DFT results

CaZrC4 (P-1), +1.2% biaxial strain in the (001) plane by MACE-MPA-0 (machine-learned potential) => strain energy per atom 1.598 meV per atom, average of the two in-plane principal stresses (tension taken as positive) 1.576 GPa
PbSnSSe (R3m) by DFT (r2SCAN) => formation energy per atom -0.55 eV/atom
TaSe$_2$, sheet, lattice parameters set to TaS$_2$ values by DFT-PBEsol => vacuum work function 5.30 eV
Pb$_2$ZrSnO$_6$ (P4/mmm), at 4 gigapascals by DFT-PBEsol => m$_e$* 0.27 m_e